Calculations on ordered Hf0.5Zr0.5Au3 [C2/m] with DFT (r2SCAN) yield a mean Hf Bader volume of 12.9 Å^3, a mean Zr Bader volume of 13.1 Å^3 and a mean Au Bader volume of 19.9 Å^3.
Calculations on dibasic lead sulfate [Cmcm] with r²SCAN+rVV10 shifted to the HSE06 gap yield a threshold energy for direct absorption of 1 per micrometer of 4.11 eV, a calculated absorption onset relative to the band gap of 0.27 eV, a threshold energy for direct absorption of 10 per micrometer of 4.87 eV, a direct absorption coefficient at 589 nm of 0.00 per μm and an ideal solar cell efficiency for a 0.5 μm thick absorber with direct absorption only of 0.0 %.